{"compound": "chlorine-terminated (100) surface of Si0.5Ge0.5 in the 2×1 reconstruction, each dimer atom singly capped, following adsorption of 1.6 oxygen atoms per square nanometer", "system": "removal of one surface atom as GeO(g), A = 1.23 nm² per surface cell", "method": "rev-vdW-DF2//r2SCAN+rVV10", "remark": "not checked against measurements; a rebuilt layer, which a real surface needn't reach; an upper bound; one random arrangement of the alloy", "removal energy at the easiest site found, with any ligands taken from the surface [eV]": 3.52}
{"compound": "originally adsorbate-free (101) facet of anatase TiO2 after an uptake of 3.4 HF per nm²", "system": "removal of one surface atom as TiF4(g), A = 1.16 nm² per surface cell", "method": "RPBE//r2SCAN+rVV10", "remark": "not checked against measurements; a rebuilt layer, which a real surface needn't reach; an upper bound", "removal energy at the easiest site found, with any ligands taken from the surface [eV]": 2.14}
{"compound": "initially unpassivated silver (111) surface with iodine adsorbed to an areal density of 4.6 atoms/nm²", "system": "removal of one surface atom as Ag(g), A = 0.86 nm² per surface cell", "method": "rev-vdW-DF2//r2SCAN+rVV10", "remark": "not checked against measurements; an upper bound", "removal energy at the easiest site found, with any ligands taken from the surface [eV]": 3.10}
{"compound": "initially unpassivated platinum (111) surface with oxygen adsorbed to an areal density of 22.5 atoms/nm²", "system": "removal of one surface atom as Pt(g), A = 0.80 nm² per surface cell", "method": "rev-vdW-DF2//r2SCAN+rVV10", "remark": "not checked against measurements; a rebuilt layer, which a real surface needn't reach; an upper bound", "removal energy at the easiest site found, with any ligands taken from the surface [eV]": 5.22}
{"compound": "initially clean NiAl(110) after adsorption of 1.1 Br atoms per nm²", "system": "removal of one surface atom as Ni(g), A = 0.92 nm² per surface cell", "method": "RPBE//r2SCAN+rVV10", "remark": "not checked against measurements; an upper bound", "removal energy at the easiest site found, with any ligands taken from the surface [eV]": 4.83}
{"compound": "α-quartz SiO2(0001) with 9.7 geminal silanols per nm², after adsorbing 4.2 HCl per nm²", "system": "removal of one surface atom as H2O(g), 1.44 nm² cell", "method": "RPBE//r2SCAN+rVV10", "remark": "not checked against measurements; an upper bound", "removal energy at the easiest site found, with any ligands taken from the surface [eV]": 0.68}
{"compound": "HCl-modified β-Ga2O3(010) (2.9 HCl nm⁻² adsorbed, hydroxylated starting surface with terminal/bridging OH = 5.8/5.8 nm⁻²)", "system": "removal of one surface atom as GaCl3(g), A = 1.37 nm² per surface cell", "method": "RPBE//r2SCAN+rVV10", "remark": "not checked against measurements; an upper bound", "removal energy at the easiest site found, with any ligands taken from the surface [eV]": 1.04}
{"compound": "bare InP(110)", "system": "removal of one surface atom as In(g), 1.47 nm² cell", "method": "RPBE//r2SCAN+rVV10", "remark": "not checked against measurements; an upper bound", "removal energy at the easiest site found, with any ligands taken from the surface [eV]": 4.17}
{"compound": "4H-SiC(0001), with one H on each top Si atom, after adsorbing 1.0 HCl per nm²", "system": "removal of one surface atom as SiCl(g), A = 0.98 nm² per surface cell", "method": "RPBE//r2SCAN+rVV10", "remark": "not checked against measurements; a rebuilt layer, which a real surface needn't reach; an upper bound; on the hexagonally stacked one of this polytype's two terraces", "removal energy at the easiest site found, with any ligands taken from the surface [eV]": 8.18}
{"compound": "initially unpassivated aluminum (100) surface with fluorine adsorbed to an areal density of 25.1 atoms/nm²", "system": "removal of one surface atom as AlF3(g), A = 1.27 nm² per surface cell", "method": "RPBE//r2SCAN+rVV10", "remark": "not checked against measurements; a rebuilt layer, which a real surface needn't reach; an upper bound", "removal energy at the easiest site found, with any ligands taken from the surface [eV]": 3.30}
{"compound": "H-passivated Si(110) slab, one H per top Si atom, with 4.8 HCl per square nanometre adsorbed on it", "system": "removal of one surface atom as SiCl4(g), A = 1.25 nm² per surface cell", "method": "HSE06//r2SCAN+rVV10", "remark": "not checked against measurements; a rebuilt layer, which a real surface needn't reach; an upper bound", "removal energy at the easiest site found, with any ligands taken from the surface [eV]": 1.68}
{"compound": "originally adsorbate-free amorphous InGaZnO4 following oxygen-to-chlorine exchange (1.7 O removed per nm², 2 Cl added per O removed)", "system": "removal of one surface atom as ZnCl2(g), A = 1.16 nm² per surface cell", "method": "RPBE//r2SCAN+rVV10", "remark": "not checked against measurements; an upper bound; one patch of a glass that a learned potential made", "removal energy at the easiest site found, with any ligands taken from the surface [eV]": 1.62}
{"compound": "diamond(100) slab with F surface coverage of 4.0 atoms per square nanometre, built from the bare (2×1) surface with symmetric dimers", "system": "removal of one surface atom as CF2(g), A = 1.01 nm² per surface cell", "method": "r2SCAN+rVV10", "remark": "not checked against measurements; an upper bound; its electronic state is in doubt; r2SCAN+rVV10's magnetism here may be an artefact", "removal energy at the easiest site found, with any ligands taken from the surface [eV]": 8.18}
{"compound": "initially unpassivated tungsten (110) surface with oxygen adsorbed to an areal density of 3.5 atoms/nm²", "system": "removal of one surface atom as W(g), A = 0.85 nm² per surface cell", "method": "RPBE//r2SCAN+rVV10", "remark": "not checked against measurements; an upper bound", "removal energy at the easiest site found, with any ligands taken from the surface [eV]": 9.08}
{"compound": "bare TiN(111), ending in Ti", "system": "removal of one surface atom as Ti(g), A = 0.93 nm² per surface cell", "method": "rev-vdW-DF2//r2SCAN+rVV10", "remark": "not checked against measurements; an upper bound; its electronic state is in doubt", "removal energy at the easiest site found, with any ligands taken from the surface [eV]": 7.19}
{"compound": "initially clean Ge(100)-p(2×2) with buckled dimers after adsorption of 18.8 O atoms per nm²", "system": "removal of one surface atom as Ge(g), A = 1.28 nm² per surface cell", "method": "rev-vdW-DF2//r2SCAN+rVV10", "remark": "not checked against measurements; a rebuilt layer, which a real surface needn't reach; an upper bound", "removal energy at the easiest site found, with any ligands taken from the surface [eV]": 4.29}
{"compound": "pristine monoclinic ZrO2(-111) slab after adding 5.3 HBr per nm² as adsorbate", "system": "removal of one surface atom as ZrBr4(g), A = 1.33 nm² per surface cell", "method": "HSE06//r2SCAN+rVV10", "remark": "not checked against measurements; a rebuilt layer, which a real surface needn't reach; an upper bound", "removal energy at the easiest site found, with any ligands taken from the surface [eV]": 5.20}
{"compound": "initially bare β-Si3N4(10-10), after replacing 2.3 N per nm² by 3 Cl each", "system": "removal of one surface atom as SiCl4(g), 1.32 nm² cell", "method": "RPBE//r2SCAN+rVV10", "remark": "not checked against measurements; a rebuilt layer, which a real surface needn't reach; an upper bound", "removal energy at the easiest site found, with any ligands taken from the surface [eV]": 5.17}
{"compound": "rearranged form of bare C54-TiSi2(001), after adsorbing 3.8 H per nm²", "system": "removal of one surface atom as SiH4(g), 1.57 nm² cell", "method": "rev-vdW-DF2//r2SCAN+rVV10", "remark": "not checked against measurements; an upper bound", "removal energy at the easiest site found, with any ligands taken from the surface [eV]": 1.00}
{"compound": "initially unpassivated iridium (111) surface with iodine adsorbed to an areal density of 3.9 atoms/nm²", "system": "removal of one surface atom as Ir(g), A = 0.76 nm² per surface cell", "method": "RPBE//r2SCAN+rVV10", "remark": "not checked against measurements; an upper bound", "removal energy at the easiest site found, with any ligands taken from the surface [eV]": 7.29}
{"compound": "initially clean RuAl(110) after adsorption of 4.0 O atoms per nm²", "system": "removal of one surface atom as Ru(g), A = 1.00 nm² per surface cell", "method": "r2SCAN+rVV10", "remark": "not checked against measurements; an upper bound; r2SCAN+rVV10's magnetism here may be an artefact; this coverage is unstable against its neighbours, or a lower structure was missed", "removal energy at the easiest site found, with any ligands taken from the surface [eV]": 6.97}
{"compound": "monolayer MoS2, after adsorbing 11.5 F per nm²", "system": "removal of one surface atom as MoF6(g), 1.40 nm² cell", "method": "r2SCAN+rVV10", "remark": "not checked against measurements; a rebuilt layer, which a real surface needn't reach; an upper bound; its electronic state is in doubt", "removal energy at the easiest site found, with any ligands taken from the surface [eV]": 3.43}
{"compound": "fluorinated rutile SnO2(110), with 4.7 terminal F and 4.7 bridging F per nm², after adsorbing 0.8 HF per nm²", "system": "removal of one surface atom as SnF4(g), 1.29 nm² cell", "method": "HSE06//r2SCAN+rVV10", "remark": "not checked against measurements; an upper bound; sensitive to the slab's thickness", "removal energy at the easiest site found, with any ligands taken from the surface [eV]": 4.68}
{"compound": "initially clean bixbyite In2O3(111) after adsorption of 1.7 HCl/nm²", "system": "removal of one surface atom as H2O(g), A = 1.78 nm² per surface cell", "method": "rev-vdW-DF2//r2SCAN+rVV10", "remark": "not checked against measurements; an upper bound", "removal energy at the easiest site found, with any ligands taken from the surface [eV]": 2.37}